Simulation summary

compound	case	theory	remark	activation barrier from the adsorbed reactant [eV]
the reaction Ru(cymene)(tmm)* → Ru(CH2C(CH)CH2)(cymene)* + H* on Ru(0001)	cymene: p-cymene, tmm: trimethylenemethane	RPBE//rev-vdW-DF2	the path may rise further; only an estimate, as no saddle converged; the reactant is unbound in this method, so this means little; the top lies below the separated reactants or products	-0.12
MoO2Br* dissociation to MoOBr* + O* at the (111) surface of molybdenum	-	RPBE//rev-vdW-DF2	-	0.69